Simulation summary

| compound | case | functional | remark | density of states within about 0.2 eV of the Fermi energy [states/eV per atom] |
|---|---|---|---|---|
| rhombohedral Sb | under biaxial strain of -1% in the (0001) plane | PBEsol | doubtful | 0.115 |